Calculated properties

| formula | space group | theory | calculated band gap [eV] |
|---|---|---|---|
| C14H16O2Pd | C2221 | r²SCAN+rVV10 | 2.3 |